Calculated properties

hybrid DFT (HSE06) run on ZrHfO4 [P-4m2], shear strain of +4.5% between the [001] and [110] directions finished: calculated smallest valence-to-conduction band gap at the same k-point = 6.074 eV
hybrid DFT (HSE06) run on TiZrBa2O6 [Fm-3m] finished: calculated smallest valence-to-conduction band gap at the same k-point = 3.825 eV